Calculated properties

Mn2CoSi (P4/nmm) was studied in DFT (r2SCAN), where its maximum on-site magnetic moment equals 3.27 μ_B, its spontaneous magnetization equals 0.30 T, its magnitude of the spin polarisation P at the Fermi energy equals 37 % and its energy by which FM order is favored over the best competing order equals -112 meV per magnetic atom. Within r2SCAN+U, Li2Cr2[BO2(OH)]3(BO3) (P1) (remark: the magnetic order is undecided) is found to have a maximum on-site magnetic moment of 2.39 μ_B, a spontaneous magnetization of 0.30 T and an energy by which FM order is favored over the best competing order of 0.0 meV per magnetic atom.